{"compound": "a-Ti0.50Si0.50/Si contact sample #15 with Si-site Ga in the film (site #8, neighbors 7 × Ti, 2 × Si)", "method": "a tunnelling model on r2SCAN (our DFT code, on VASP's structure)", "log10 of the contact resistivity in Ω cm²": -8.96}
{"compound": "In substituting for Si in plane 2 (site 2, 4 Si neighbors) at the a-Ti0.50Si0.50/Si interface, wide sample 4", "method": "a tunnelling model on HSE06 + spin-orbit coupling", "log10 of the contact resistivity in Ω cm²": -8.38}